With harmonic transition-state theory on optB88-vdW//rev-vdW-DF2, we obtain for the surface reaction (CH3)2NNH2(ads) → N(CH3)2(ads) + NH2(ads) on CH2CHCHCH2-covered Mo(110) (1.8 CH2CHCHCH2 per nm²) (A = 1.12 nm²) (remark: the same calculation in rev-vdW-DF2 missed its lab check on clean surfaces' barriers; the layer has a lower arrangement that the search missed; may be too fast, as any rise to the separated fragments isn't counted) a log10 k_f(200 °C) in s⁻¹ of 13.0, a log10 k_f(300 °C) in s⁻¹ of 13.1 and a log10 k_f(400 °C) in s⁻¹ of 13.1.